| formula | case | functional | calculated initial band gap Eg of the thin slab with its surface states [eV] | top of the slab's occupied states referenced to vacuum before the step [eV] | pre-reaction slab LUMO (vs. vacuum) [eV] | calculated thin-slab band gap including surface states after the reaction and removal of any gaseous product [eV] | highest occupied level of the slab relative to the vacuum level after the reaction and removal of any gaseous product [eV] | slab ε_LUMO referenced to the vacuum level (after the step, any evolved gas removed) [eV] |
|---|---|---|---|---|---|---|---|---|
| α-cristobalite SiO2(101) surface with 4.9 single silanol groups/nm² | reaction O-H* + ScCp3 → O-Sc(C5H5)2* + CpH (first ligand exchange), 1.63 nm² cell | HSE06-D3(BJ)//r²SCAN+rVV10 | 7.75 | -9.20 | -1.44 | 4.27 | -6.05 | -1.78 |